Calculated properties

With PBEsol, we obtain for LaMn4Zn8 (I4/mmm) (in the unit cell of LaMn4Al8) a magnetic moment per atom of 0.8 μB per atom. Calculations on NiAg (R-3m) with MACE-MPA-0 (machine-learned potential) yield a lowest zone-center optical phonon frequency (negative if imaginary) of 95.79 cm⁻¹.